Simulation summary

crystal & space group & system & theory & remark & result \\
\hline
cubic yttrium sesquioxide & Ia3̄, #206 & sulfur interstitial defect, in the lowest-energy configuration along its migration path & DFT-HSE06 & not checked against measurements & relaxation volume in charge state +2 with the Fermi level at the valence band maximum 15.8 Å^3; relaxation volume ΔV_rel of the +2 charge state, Fermi energy at the conduction band edge 25.1 Å^3 \\
germanium & - & defect pair of a substitutional aluminum dopant and a fluorine interstitial defect, lowest-energy configuration for each charge state & DFT-r2SCAN & - & relaxation volume in charge state -2 with the Fermi level at the valence band maximum 10.9 Å^3; relaxation volume ΔV_rel of the -2 charge state, Fermi energy at the conduction band edge -4.0 Å^3; ∂E^f/∂ε_biax, (001) plane, tensile ε > 0, q = -2, E_F = VBM -64 meV/%; lowest slope of formation energy vs. tensile strain among defect orientations, uniaxial stress along [110], charge -2, Fermi level at the valence band maximum -51 meV/%; upper limit over orientations of the formation energy vs. tensile strain slope, uniaxial stress along [110], charge -2, Fermi energy at the valence band edge -11 meV/% \\
sphalerite (zinc monosulfide) & - & defect pair of an aluminum-for-zinc substitution and a sodium-for-zinc substitution, lowest-energy configuration for each charge state & DFT-HSE06 & not checked against measurements & defect relaxation volume for q = 0 11.9 Å^3; lower bound over defect orientations of the formation energy change per unit tensile biaxial strain in the (001) plane, defect charge 0 -54 meV/%; max. slope of formation energy vs. (001) biaxial tensile strain across orientational variants of the defect, charge 0 -42 meV/%; strain derivative of the defect formation energy for uniaxial stress along [110] (tensile strain positive), charge state 0, minimum over defect orientations -32 meV/%; maximum ∂E_form/∂ε over orientations, uniaxial tension along [110] with lateral relaxation, charge state 0 -20 meV/% \\
bcc Fe & Im-3m & Re on Fe's site & RPBE & this method missed its lab check & defect relaxation volume 5.7 Å^3; strain derivative of the formation energy under tensile biaxial strain in the (110) plane -70 meV/%; ∂E_form/∂ε for [100] uniaxial loading with free lateral relaxation, tensile strain positive -19 meV/% \\
sapphire (aluminum(III) oxide) & - & rhenium-for-aluminum substitution, lowest-energy configuration for each charge state & DFT-r2SCAN & not checked against measurements & relaxation volume in charge state +1 with the Fermi level at the valence band maximum 8.2 Å^3; relaxation volume ΔV_rel of the +1 charge state, Fermi energy at the conduction band edge 16.2 Å^3 \\
monoclinic HfO2 & P21/c & Mg on Hf's site next to Nb on Hf's site, in its lowest form at each charge & DFT-HSE06 & not checked against measurements & relaxation volume in charge state -2 with the Fermi level at the valence band maximum 0.1 Å^3; relaxation volume ΔV_rel of the -2 charge state, Fermi energy at the conduction band edge 0.0 Å^3 \\
monoclinic zirconium(IV) oxide & - & defect pair of a lanthanum-for-zirconium substitution and a nitrogen-for-oxygen substitution, lowest-energy configuration for each charge state & DFT-r2SCAN & not checked against measurements & defect relaxation volume for q = 0 13.5 Å^3; strain derivative of the formation energy in charge state 0 under tensile biaxial strain in the (001) plane -232 meV/%; ∂E_form/∂ε for [100] uniaxial loading with free lateral relaxation, tensile strain positive, charge 0 -29 meV/% \\
gallium monoarsenide & - & defect pair of gallium on the arsenic site and a sulfur-for-arsenic substitution, lowest-energy configuration for each charge state & DFT-r2SCAN & - & relaxation volume in charge state -1 with the Fermi level at the valence band maximum 1.9 Å^3; relaxation volume ΔV_rel of the -1 charge state, Fermi energy at the conduction band edge -15.9 Å^3; minimum dE_f/dε over defect orientations for biaxial tensile strain in the (001) plane, q = -1, E_F at the VBM -13 meV/%; largest (most positive) strain derivative of the formation energy among defect orientations, (001) biaxial tension, charge state -1, Fermi level at the valence band maximum -2 meV/%; lowest slope of formation energy vs. tensile strain among defect orientations, uniaxial stress along [110], charge -1, Fermi level at the valence band maximum -10 meV/%; upper limit over orientations of the formation energy vs. tensile strain slope, uniaxial stress along [110], charge -1, Fermi energy at the valence band edge 1 meV/% \\
gallium mononitride & - & defect pair of a cadmium-for-gallium substitution and a sulfur-for-nitrogen substitution, lowest-energy configuration for each charge state & DFT-HSE06 & not checked against measurements & defect relaxation volume for q = 0 19.9 Å^3; strain derivative of the formation energy in charge state 0 under tensile biaxial strain in the (001) plane -363 meV/%; strain derivative of the defect formation energy for uniaxial stress along [100] (tensile strain positive), charge state 0, minimum over defect orientations -145 meV/%; maximum ∂E_form/∂ε over orientations, uniaxial tension along [100] with lateral relaxation, charge state 0 -112 meV/% \\
rhombohedral lanthanum aluminium oxide & R3̄c, #167 & defect pair of a hafnium-for-aluminum substitution and a vacancy on the aluminum sublattice, lowest-energy configuration for each charge state & DFT-r2SCAN & rough, as the host's stress is far from linear; not checked against measurements & relaxation volume in charge state -2 with the Fermi level at the valence band maximum 23.2 Å^3; relaxation volume ΔV_rel of the -2 charge state, Fermi energy at the conduction band edge 25.1 Å^3; ∂E^f/∂ε_biax, (001) plane, tensile ε > 0, q = -2, E_F = VBM -470 meV/%; lowest slope of formation energy vs. tensile strain among defect orientations, uniaxial stress along [100], charge -2, Fermi level at the valence band maximum -123 meV/%; upper limit over orientations of the formation energy vs. tensile strain slope, uniaxial stress along [100], charge -2, Fermi energy at the valence band edge -95 meV/% \\
hexagonal germanium(IV) oxide & - & defect pair of a chlorine-for-oxygen substitution and a vacancy on the oxygen sublattice, in the lowest-energy configuration along its migration path & DFT-HSE06 & the pair may not be bound; a rival form or path lies close; depends on the cell's size; not checked against measurements & relaxation volume in charge state +3 with the Fermi level at the valence band maximum -8.9 Å^3; relaxation volume ΔV_rel of the +3 charge state, Fermi energy at the conduction band edge 18.1 Å^3 \\
zinc monoxide & - & defect pair of a silver-for-zinc substitution and a nitrogen-for-oxygen substitution, lowest-energy configuration for each charge state & DD-r2SCAN & not checked against measurements & relaxation volume in charge state +2 with the Fermi level at the valence band maximum 23.5 Å^3; relaxation volume ΔV_rel of the +2 charge state, Fermi energy at the conduction band edge 28.5 Å^3; ∂E^f/∂ε_biax, (001) plane, tensile ε > 0, q = +2, E_F = VBM -303 meV/%; lowest slope of formation energy vs. tensile strain among defect orientations, uniaxial stress along [100], charge +2, Fermi level at the valence band maximum -91 meV/%; upper limit over orientations of the formation energy vs. tensile strain slope, uniaxial stress along [100], charge +2, Fermi energy at the valence band edge -67 meV/% \\
Ti5Si3 & P63/mcm & interstitial N next to a vacancy of Ti, vacancy on the 6g Ti site, in a hole beside the vacant site & DFT-r2SCAN & probably only metastable against splitting into two defects & relaxation volume V_rel calculated with a supercell of 192 lattice sites -1.7 Å^3; distance from the point-defect atom to the closest titanium atom 2.06 Å; distance from the N defect atom to the center of the vacant site 2.44 Å \\
4H-carborundum & - & defect pair of a magnesium-for-silicon substitution and a nitrogen-for-carbon substitution, lowest-energy configuration for each charge state & DFT-HSE06 & not checked against measurements & relaxation volume in charge state -1 with the Fermi level at the valence band maximum 4.4 Å^3; relaxation volume ΔV_rel of the -1 charge state, Fermi energy at the conduction band edge 4.0 Å^3; ∂E^f/∂ε_biax, (001) plane, tensile ε > 0, q = -1, E_F = VBM -107 meV/%; lowest slope of formation energy vs. tensile strain among defect orientations, uniaxial stress along [100], charge -1, Fermi level at the valence band maximum -48 meV/%; upper limit over orientations of the formation energy vs. tensile strain slope, uniaxial stress along [100], charge -1, Fermi energy at the valence band edge -31 meV/% \\
zinc-blende AlAs & F-43m & Si on Al's site next to Si on Al's site, in its lowest form at each charge & DD-r2SCAN & the pair may not be bound; not checked against measurements & relaxation volume in charge state +2 with the Fermi level at the valence band maximum -7.6 Å^3; relaxation volume ΔV_rel of the +2 charge state, Fermi energy at the conduction band edge -13.4 Å^3; minimum dE_f/dε over defect orientations for biaxial tensile strain in the (001) plane, q = +2, E_F at the VBM 37 meV/%; largest (most positive) strain derivative of the formation energy among defect orientations, (001) biaxial tension, charge state +2, Fermi level at the valence band maximum 43 meV/%; lowest slope of formation energy vs. tensile strain among defect orientations, uniaxial stress along [110], charge +2, Fermi level at the valence band maximum 18 meV/%; upper limit over orientations of the formation energy vs. tensile strain slope, uniaxial stress along [110], charge +2, Fermi energy at the valence band edge 23 meV/% \\
cadmium(II) telluride & - & yttrium-for-cadmium substitution, lowest-energy configuration for each charge state & DFT-r2SCAN & not checked against measurements & relaxation volume in charge state +1 with the Fermi level at the valence band maximum 19.4 Å^3; relaxation volume ΔV_rel of the +1 charge state, Fermi energy at the conduction band edge 32.2 Å^3; ∂E^f/∂ε_biax, (001) plane, tensile ε > 0, q = +1, E_F = VBM -32 meV/%; first derivative of the defect formation energy with respect to tensile strain, [110] uniaxial stress, q = +1, Fermi level pinned at the top of the valence band -16 meV/% \\